With PET-MAD-S 1.6 (machine-learned potential), we obtain for PbSnNCl (R3m) a c44 of 14.23 GPa, a polycrystalline Poisson's ratio ν (Hill average) of 0.320, a polycrystalline longitudinal sound velocity of 2.725 km s⁻¹, a v_t (polycrystal) of 1.403 km s⁻¹ and a θ_D from elastic constants of 165.6 K.
Calculations on Pt3Fe (#221) (cell parameters taken from Ni3Fe) with LAK yield a density of states within about 0.2 eV of the Fermi energy of 0.648 states/eV per atom, an average Fermi velocity of 4.939 10⁵ m/s, a spin polarization near the Fermi level of -36.15 % and a highest spin magnetic moment among all atomic sites of 3.240 μB. Experimentally, unstrained Pt3Fe (phase not stated) has an ordered moment of 3.3 μB (for Fe).